Formula	Space group	System	Theory	Remark	Result	experiment
Ge2 Pb5 Si5	#25	-	PBEsol	-	formation energy 0.36 eV atom⁻¹	-
ordered InSe₀.₅S₀.₅	#31	biaxially strained by +1.6% in the (001) plane	PBE	-	hole effective mass mh* harmonically averaged over directions 0.734 m_e; elastic strain energy 1.492 meV/atom; average in-plane stress (σxx + σyy)/2 (tensile > 0) 0.556 GPa	-
Al3PAs2	P3m1	+1% biaxial strain in the (11-20) plane	PBEsol	doubtful	effective mass of electrons 0.32 m_e	-
gallium monoarsenide	-	-	GW (G₀W₀@LDA)	-	calculated band gap 0.99 eV	band gap 1.42 eV (cubic, direct)